crystal	space group	system	functional	result	lab value
Na3GaO3 (sodium gallium oxide)	P2_1/c, no. 14	-	DFT-r2SCAN	density 3.43 g/cm^3; ΔE vs. competing phases 22 meV per atom; cohesive energy 3.88 eV/atom	-
KTaAs2	I-4m2	no spin	r²SCAN+rVV10	density 5.60 g/cm^3; cohesive energy 4.16 eV/atom; density of states at the Fermi energy 0.141 per eV per atom	-
NaLi10Ca4NbSi4S20	I222, no. 23	-	r²SCAN+rVV10	density 2.34 g/cm^3; ΔE vs. competing phases 20 meV per atom; cohesive energy 4.32 eV/atom	-
alpha-aluminum arsenate	-	-	r²SCAN+rVV10	density 3.45 g/cm^3; ΔE vs. competing phases 35 meV per atom; cohesive energy 5.24 eV/atom	density 3.25 g/cm³
NiPtO3	R-3	-	r²SCAN+U	density 9.47 g/cm^3; ΔE vs. competing phases 10 meV per atom	-
AgMg8Cd7Te16 (silver magnesium cadmium telluride)	P-4, no. 81	-	DFT-r2SCAN	density 4.74 g/cm^3; ΔE vs. competing phases 28 meV per atom; cohesive energy 2.64 eV/atom; density of states at the Fermi energy 0.33 per eV per atom	-
Sc7Hg2B12 (scandium mercury boride)	P-3m1, no. 164	-	DFT-PBEsol	density 5.86 g/cm^3; ΔE vs. competing phases 20 meV per atom; density of states at the Fermi energy 0.40 per eV per atom	-
L12 LaPd3	-	-	DFT-r2SCAN	density 10.25 g/cm^3; ΔE vs. competing phases -60 meV per atom; cohesive energy 4.88 eV/atom; density of states at the Fermi energy 0.23 per eV per atom	-
Bi15NiTi15SbO56	C2	-	DFT-r2SCAN	density 7.21 g/cm^3; ΔE vs. competing phases 48 meV per atom; cohesive energy 5.40 eV/atom	-
intermetallic LaPdIn	P-62m, no. 189	-	DFT-r2SCAN	density 8.23 g/cm^3; ΔE vs. competing phases -45 meV per atom; cohesive energy 4.36 eV/atom; density of states at the Fermi energy 0.91 per eV per atom	-
La16TbIr15O48 (lanthanum terbium iridium oxide)	P-1, no. 2	-	DFT-r2SCAN	density 9.72 g/cm^3; ΔE vs. competing phases 80 meV per atom	-
PbP2N4	Pna2_1, no. 33	-	r²SCAN+rVV10	density 5.89 g/cm^3; ΔE vs. competing phases -161 meV per atom; cohesive energy 4.72 eV/atom	-
cubic antiperovskite Ca3SbN	-	treated as non-magnetic	DFT-r2SCAN	density 3.73 g/cm^3; cohesive energy 4.02 eV/atom	-
YSb4I15	P-1, no. 2	-	r²SCAN+D3	density 4.90 g/cm^3; ΔE vs. competing phases 0 meV per atom	-
intermetallic PtInSn	F-43m, no. 216	-	r²SCAN+rVV10	density 10.86 g/cm^3; ΔE vs. competing phases -8 meV per atom; cohesive energy 4.64 eV/atom; density of states at the Fermi energy 0.30 per eV per atom	-
NdScGe (neodymium scandium germanide)	I4/mmm, no. 139	-	DFT-r2SCAN	density 5.83 g/cm^3; ΔE vs. competing phases -47 meV per atom; density of states at the Fermi energy 0.49 per eV per atom	-